Computed values

| Crystal | Space group | Functional | Magnetization M [μB per atom] |
|---|---|---|---|
| Li3AuTe2 | Ibam, no. 72 | hybrid DFT (HSE06) | 0.00 |
| ZnBr3Cl | Pmma, no. 51 | r²SCAN+rVV10 | 0.00 |
| RbAgBi2O4 | P-3m1 | DFT (r2SCAN) | 0.00 |
| ZnGeTeO6 | P312, no. 149 | DFT-PBE | 0.00 |
| ReRuOs2 | Pmm2 | DFT (r2SCAN) | 0.00 |
| Pb2CrS2Br2 | I4/mmm, no. 139 | r²SCAN+rVV10 | 0.00 |
| LaCu2Al3 | P6/mmm | DFT-PBEsol | 0.00 |
| Na2SO4 | C2 | hybrid DFT (HSE06) | 0.00 |
| K6HgTe4 | P63mc, no. 186 | r²SCAN+rVV10 | 0.00 |
| Tl2MoSe4 | I-42m, no. 121 | DFT (r2SCAN) | 0.00 |
| ReAlSi | C2/m, no. 12 | r²SCAN+rVV10 | 0.00 |
| YSn3As4 | Pm-3m | DFT (r2SCAN) | 0.00 |
| CaPdH | P213, no. 198 | DFT-PBEsol | 0.00 |
| HgNbO3 | C2/m, no. 12 | r²SCAN+D4 | 0.00 |
| NiSi2AsP2 | Imm2, no. 44 | DFT-PBEsol | 0.00 |
| Cs3Tl5 | C2/c, no. 15 | DFT (r2SCAN) | 0.00 |